DFT results

a free-standing (001) film of 6 cation layers cut from polar orthorhombic (Pca21) ZrO2, polar axis c, 1×2 cell, with 2 × (OH⁻ added on the positive face and H⁺ added on the negative face), doped with 1 Al for Zr and 1 F for O per 53 Å² cell, dopants in the outermost cation layer at the polarization's positive face
functional: one-shot HSE06 on r2SCAN+rVV10 orbitals and geometries
remark: the same calculation in r2SCAN+rVV10 missed its lab check; includes a rearrangement of a face with the dopants in the middle
dopant segregation energy referenced to the central layers of the film (negative values favour segregation): -0.870 eV per Al